{"compound": "La-Ni-Rh compound LaNiRh", "space_group": "#187", "method": "DFT (r2SCAN)", "energy of formation [eV per atom]": -0.50}
{"compound": "CuDy2LiO2Se2", "space_group": "#115", "method": "DFT (r2SCAN)", "energy of formation [eV per atom]": -2.45}